DFT results

r²SCAN+rVV10 predicts that an Ir cluster of 3 atoms on the Si(111) surface, each top Si site bearing a single CH3 (remark: this method missed its lab check; reactions weren't searched for, so a lower one may exist) has an energy of the configuration with broken surface bonds relative to the lowest-energy intact one of -1.32 eV.